Computed values

Q: What does OFR2 give for Nb2VRh (space group P4/mmm)?
A: The volume is 15 Å³ per atom.

Q: What does DFT (PBEsol) give for Cs3RbNi2O4 (space group Amm2)?
A: The Hill shear modulus is 10.28 GPa, the Young's modulus (Voigt–Reuss–Hill average) is 27.24 GPa, the highest zone-center phonon frequency of the computed cell is 838.1 cm-1, the maximum atom-resolved spin moment is 1.201 Bohr magnetons, the mixing enthalpy with respect to I4/mmm Cs2NiO2 and I4/mmm Rb2NiO2 is 5.318 meV atom⁻¹ and the Voigt-Reuss-Hill Poisson ratio ν_VRH is 0.325.

Task: estimate the r2SCAN meta-GGA result for Ga2AlSb3 (space group I-4m2) (+1.2% uniaxial strain along [100]).
Answer: volume 29 Å³ per atom

Task: estimate the r2SCAN meta-GGA result for HgBe3S3Se (space group R3m).
Answer: lattice parameter along the a axis 3.642 Å, c-axis length 36.80 Å, density 4.747 g/cc and mean nearest-neighbor separation 2.147 Å

Q: What does HSE06 hybrid DFT give for C15 TiCo2 (shear strain of +1.8% between the [001] and [110] directions) (remark: without LO-TO splitting)?
A: The top zone-centre optical mode is 389 cm-1.

Q: What does DFT (PBEsol) give for Pt3CuAl2 (space group P3m1)?
A: The heat of formation is -0.3 eV atom⁻¹.

Task: estimate the WC result for MgCuTeF (space group P4/nmm) (remark: doubtful: the gap is so narrow that the bands may be crossed or inverted).
Answer: theoretical VBM–CBM gap 0.1 eV

Q: What does MN12-L give for MgHg3O4 (space group Pmmm)?
A: The density of states within about 0.2 eV of the Fermi energy is 0.225 states/eV per atom.

Task: estimate the DFT (PBEsol) result for Mg2ZnO3 (space group P-6m2) ((0001)-plane biaxial strain: +1%) (remark: without LO-TO splitting).
Answer: top zone-centre optical mode 594 cm-1

Q: What does HSE06+D3(BJ) give for TePI (space group P3m1)?
A: The theoretical smallest valence-to-conduction band gap at the same k-point is 1.282 eV.

Q: What does CAM-B3LYP give for Mg2Zn3SSe4 (space group Cm)?
A: The bulk elastic modulus is 61 GPa.

Task: estimate the r2SCAN+SOC result for HfZrSn2Te8 (space group I-4m2).
Answer: heat of formation -0.4 eV atom⁻¹